Computed values

When the reaction CH3N(CH3)CH2C(CH3)O* → CH3CCH2N(CH3)CH3* + O* on Al-terminated Ni2Al3(10-11) is calculated with harmonic transition-state theory on r2SCAN+rVV10//rev-vdW-DF2 (remark: the same calculation in rev-vdW-DF2 missed its lab check on barriers; the barrier may be far too high, as the path may not begin at the reactant's lowest pose), the log10 of the forward rate constant in s⁻¹ (200 °C) is 3.8, the log10 of the forward rate constant in s⁻¹ (300 °C) is 5.5, the log10 of the forward rate constant in s⁻¹ (400 °C) is 6.7, the log10 of the backward rate constant in s⁻¹ (300 °C, per site at unit coverages) is -7.9 and the log10 of the reaction probability per collision from the gas (300 °C) is 0.0.